DFT results

## IrPtSi2 in Pmc21
r2SCAN meta-GGA results
interband ε2 (0.5 eV): 4.8
interband ε2 (0.75 eV): 6.7
interband ε2 (1 eV): 7.5
interband ε2 (1.25 eV): 8.2
interband ε2 (1.5 eV): 9.1
interband ε2 (2 eV): 11

## Sc2C in Cmcm
r2SCAN meta-GGA results
interband ε2 (0.5 eV): 12
interband ε2 (0.75 eV): 16
interband ε2 (1 eV): 14
interband ε2 (1.25 eV): 12
interband ε2 (1.5 eV): 11
interband ε2 (2 eV): 14